PBE run on CoNiGeSi (space group Pmn21), -3.6% (001) biaxial strain finished: lattice strain Δd/d0 of the (001) planes = 3.834 %